Task: estimate the HSE06 result for the (11-20) facet of PdPt2Ge4 (space group R-3m, rhombohedral) (6.0 Å film).
Answer: work function Φ 4.69 eV

Q: What does r2SCAN give for a film with its surfaces parallel to the (100) planes of Al2Au2Sr (about 9 Å thick (on the ordered crystal's own axes), with In for the outermost Al)?
A: The work function Φ is 3.95 eV.

Task: estimate the r2SCAN+SOC result for the (100) surface of Mo3IrPt2 (space group P2/m) (9.7 Å film).
Answer: work function Φ 5.11 eV

Task: estimate the r2SCAN+SOC result for the (1 0 0) facet of W4Nb (space group C2/m, monoclinic) (19.4 Å film).
Answer: work function Φ 4.41 eV

Q: What does HSE12s give for the (1 1 0) facet of Au2GeBi2 (space group P-1, triclinic) (7.7 Å film)?
A: The work function Φ is 4.02 eV.

Q: What does PBEsol+D3(BJ) give for the (010) surface of BaSrGe2 (space group Pmc21) (18.8 Å film)?
A: The work function Φ is 2.52 eV.

Task: estimate the HSE06 result for a film with its surfaces parallel to the (010) planes of PtCa2P (about 9 Å thick (on the ordered crystal's own axes)) (remark: doubtful: this k-mesh is coarse for a metal).
Answer: work function Φ 2.98 eV

Q: What does r2SCAN give for the (11-20) facet of Zn4Rh2GeSi (space group P-6m2, hexagonal) (6.1 Å film)?
A: The work function Φ is 4.74 eV.

Task: estimate the HSE06 result for a neutral Sb vacancy (next to 1 Se and 5 Te) in a sheet of Sb6SeTe8 (30-atom cell).
Answer: work function Φ 4.78 eV

Task: estimate the r2SCAN result for the (1 0 0) facet of SnCuCa (space group P4/nmm, tetragonal) (11.1 Å film).
Answer: work function Φ 3.58 eV

Q: What does r2SCAN+SOC give for a neutral missing tantalum atom (14-fold site) in a sheet of Ta2Se (54-atom cell) (remark: doubtful)?
A: The work function Φ is 3.80 eV.

Q: What does rev-vdW-DF2 give for a sheet of MoVSe4 (space group Pm) (2 layers)?
A: The work function Φ is 5.65 eV.

Q: What does HISS+SOC give for the (1 0 0) facet of Zn3Ni2Hf2 (space group C2/m, monoclinic) (8.2 Å film)?
A: The work function Φ is 3.75 eV.

Q: What does HSE06 give for the (110) surface of ScZrP2 (space group P4/mmm) (5.2 Å film) (remark: doubtful)?
A: The work function Φ is 3.68 eV.

Task: estimate the r2SCAN result for the (1 0 0) facet of MnZr4 (space group I4/m, tetragonal) (11.7 Å film).
Answer: work function Φ 3.45 eV

Q: What does PBEsol give for the (1 0 1) facet of Ru5TaSi4 (space group P4/mmm, tetragonal) (5.7 Å film)?
A: The work function Φ is 4.77 eV.

Q: What does PBEsol give for the (1 0 1) facet of Al2Co5Ti3 (space group P4/mmm, tetragonal) (11.4 Å film)?
A: The work function Φ is 3.93 eV.

Q: What does r2SCAN+SOC give for the (0 0 1) facet of PdRu6Nb5 (space group Immm, orthorhombic) (19.1 Å film)?
A: The work function Φ is 4.59 eV.

Task: estimate the PBEsol result for the (0 1 0) facet of RhZrGe (space group Pnma, orthorhombic) (8.0 Å film).
Answer: work function Φ 4.34 eV

Task: estimate the r2SCAN result for the (1 1 0) facet of Al9Nb2Ta (space group C2/m, monoclinic) (10.5 Å film).
Answer: work function Φ 3.99 eV

Task: estimate the r2SCAN result for the (0 1 0) facet of Fe2C (space group Pbcm, orthorhombic) (7.3 Å film).
Answer: work function Φ 4.81 eV

Task: estimate the LDA result for the (0 0 1) facet of Zr6N2O (space group Pnnm, orthorhombic) (4.9 Å film).
Answer: work function Φ 3.40 eV

Q: What does HSE06 give for the (11-20) facet of Al3Cu2Ni2 (space group R3m, rhombohedral) (4.0 Å film)?
A: The work function Φ is 4.38 eV.

Task: estimate the GAM result for the (1 0 1) facet of Ru2WTa3 (space group P4/mmm, tetragonal) (9.0 Å film).
Answer: work function Φ 4.10 eV